reaction TiF2⁺(g) → TiF(g) + F⁺(g)
functional: ωB97M-V//ωB97X-D3(BJ)
remark: not checked against measurements
ΔE_diss(0 K): 15.97 eV

dissociation of Ru(TMM)(CO)* into Ru(CO)* and TMM* on Ru(10-11), tmm: trimethylenemethane
functional: rev-vdW-DF2
remark: this method puts whole depositions too far uphill
reaction energy for separately adsorbed reactants and products: -0.12 eV

Σ25 (430)[001] symmetric tilt grain boundary in rock-salt ZrN
functional: r2SCAN
remark: may depend on the cell's size
minimum N-N internuclear distance: 2.91 angstrom
shortest N–Zr interatomic distance: 2.11 angstrom
minimum Zr-Zr internuclear distance: 2.95 angstrom

isolated O⁰–Ne⁰ atom pair, lowest electronic state found, classical scattering by the repulsive part of the potential, by centre-of-mass energy
functional: scalar-relativistic Hartree-Fock
remark: not checked against measurements
diffusion cross section at 100 eV: 1.51 Å²
diffusion cross section at 300 eV: 0.817 Å²
diffusion cross section at 1000 eV: 0.354 Å²
diffusion cross section at 3000 eV: 0.127 Å²

tetragonal P42/nmc ZrO2 with Ga and Nb substituting 12.5% and 12.5% of the cations, respectively, stress-free, one quasi-random Zr24Ga4Nb4O64 cell
functional: PBEsol
remark: the same calculation in r2SCAN+rVV10 missed its lab check; the tetragonal cell is distorted, and is tetragonal only on average; the cell is held, and may deform if free; linear only in small fields
mean static dielectric constant at fixed strain: 42.7
minimum principal static dielectric constant (clamped, constant strain): 19.4
intermediate principal static κ at fixed strain: 49.0
ε_max^S (static, largest principal value): 59.6

amorphous Al2O3 with 7.2 OH/nm², reaction [C2H3O2]* + MoCp2H2 → H* + [C2H3O2]MoH(C5H5)2* (MoCp2H2 = bis(cyclopentadienyl)dihydridomolybdenum) at a full inhibitor layer of acetic acid (bound by AcOH + OH* → C2H3O2* + H2O; 5.4 per nm²), less one molecule per cell,, 1.11 nm² cell, gas at 10 Pa
functional: transition-state theory on HSE06-D3(BJ)//r²SCAN+rVV10
remark: not checked against measurements; from a constrained structure, not a true saddle; one patch of a glass that a learned potential made; the product can fall back, so it assumes a further step that takes 1 s; the reference layer relaxed to a lower form; the slab has a lower form; with estimated vibrations
log₁₀ of the net reaction rate per surface site (s⁻¹) at 150 °C, side reactions ignored: -27.8
log₁₀ of the net reaction rate per surface site (s⁻¹) at 250 °C, side reactions ignored: -25.2
log₁₀ of the net reaction rate per surface site (s⁻¹) at 350 °C, side reactions ignored: -23.4

amorphous phase of In-Ga-Zn-O with 1:1:4 cation stoichiometry, In atom (neighbours O at 2.11, 2.18, 2.21, 2.21, 2.22 and 2.53 Å; nearest metal Zn at 2.91 Å; 3.64 Å from the defect) at an O vacancy holding one H (charge 0; as H on metal; the missing O was bonded to 2 In and 2 Zn; nearest metals In at 1.9 Å, In at 2.2 Å, Zn at 2.3 Å, Zn at 2.5 Å and In at 3.5 Å)
functional: r2SCAN
remark: not checked against measurements; a learned potential made the glass; it may ionize in a larger cell; this method's Ga and In couplings were 30 to 70% too small in two measured radicals; the isotropic part lacks core polarization; this form is never the stable one in HSE06
a_iso(¹¹⁵In): 43.3 MHz
¹¹⁵In HFCC (smallest-magnitude principal component): 41.9 MHz
¹¹⁵In hyperfine interaction along the principal axis of second-strongest coupling: 42.4 MHz
principal value of A(¹¹⁵In) with the largest magnitude: 45.7 MHz

amorphous InGaZnO4 cooled from the melt at 3 K/ps, O atom (bonded to 2 In and 1 Ga; to 1 In, 1 Ga and 1 Zn without the defect; 2.98 Å from the defect) at an O vacancy holding one H (charge +1; as H on metal; the missing O was bonded to 2 In and 1 Zn; nearest metals Zn at 2.1 Å, In at 2.1 Å, In at 2.1 Å, Ga at 3.0 Å and Zn at 3.5 Å)
functional: r2SCAN
remark: not checked against measurements; a learned potential made the glass; without the cell's charged background, about 0.2 eV higher per unit of positive charge; with the core hole its sign may differ
initial-state contribution to the O 1s binding energy shift from the average over O atoms in the defect-free film: 0.15 eV
change in the atom's initial-state O 1s binding energy on introducing the defect: 0.25 eV

otherwise H-passivated Si(001)-2×1 surface with rebonded SB steps, reaction SiCl2(g) → SiCl2* (addition to dangling bonds; the Si atom bridges the two sites) at the two atoms of the upper terrace's last dimer (bare Si and bare Si), 4.73 nm² cell
functional: r²SCAN+rVV10
remark: not checked against measurements
ΔE_rxn from the separated reactants to the product: -2.83 eV

gas-phase abstraction Ir(MeCp)(cod) + H → Ir(cyclo[C(CH2)CHCHCHCH])(cod) + H2, cod: 1,5-cyclooctadiene
functional: ωB97M-V//ωB97X-D3(BJ)
Eckart tunnelling correction κ for the highest-energy TS at 100 °C: 4.7
Eckart tunnelling correction κ for the highest-energy TS at 200 °C: 2.5
Eckart tunnelling correction κ for the highest-energy TS at 300 °C: 1.9
Eckart tunnelling correction κ for the highest-energy TS at 400 °C: 1.6

TiO2 (anatase, 8 f.u.) with Ti partially replaced by 1 Y and 1 V, lowest arrangement found, stress-free, space group Cm, the ideal anatase cell's axes a ≤ b
functional: PBEsol
remark: not checked against measurements; functionals give different space groups; the cell is polar, so this may be a frozen ferroelectric's response; includes local shifts around the defects
ionic polarisation (point-charge model, formal valences): 7.0 μC/cm2

gas-phase dissociative ionization e⁻ + CF2=C=CF2 → C3F3 + F⁺ + 2 e⁻, parent molecule: tetrafluoroallene
functional: ωB97M-V//ωB97X-D3(BJ)
E_th (thermochemical, 0 K): 22.57 eV